Cu3GaAl2Se6 in C2, No. 5, V(Se) defect, Wyckoff position 4c at (0.08, 0.12, 0.17); r2SCAN with HSE06 band edges; zero phonon line (hole capture at charge -1) 1.37 eV; relaxation energy (hole capture at charge -1) 0.16 eV; mean phonon energy (hole capture at charge -1) 23 meV; lower bound on the Huang Rhys factor (hole capture at charge -1) 7.0; classical barrier to nonradiative capture (hole capture at charge -1) 2.26 eV; emission peak if radiative (hole capture at charge -1) 1.21 eV
W0.238Zr0.762S2 in P-3m1, No. 164, random alloy; r2SCAN+rVV10; mean nearest neighbour distances (Zr–S) 2.56 Å; mean nearest neighbour distances (W–S) 2.47 Å
Fe2VGa in Fm-3m, No. 225, Vac(Fe)[0] defect, at the Fe-rich extreme; r2SCAN; formation energy 1.1 eV
La2Co2Ga2C in C2/m, (20-1) surface, ending in Ga over Co; r2SCAN; moment within spheres of topmost atoms (Co) 0.78 μB
Ba5V3O12F in P63/m, (10-10) surface, ending in BaO2 over Ba2O, from the bulk band edges; r2SCAN; electron affinity 1.4 eV
Hf3ZrO8 in P1, No. 1, Nb(Zr) defect; r2SCAN with HSE06 band edges; relaxation energy (hole capture at charge 0) 0.84 eV; mean phonon energy (hole capture at charge 0) 72 meV; lower bound on the Huang Rhys factor (hole capture at charge 0) 11.6; emission width at 300 K (hole capture at charge 0) 0.61 eV
SrCaYBiO6 in P-1, No. 2, (100) surface, terminated by O over O and O, from the bulk band edges; r2SCAN; ionization potential 6.1 eV
Mg2SnGeP4 in I-4, No. 82; r2SCAN; calculated band gap 1.9 eV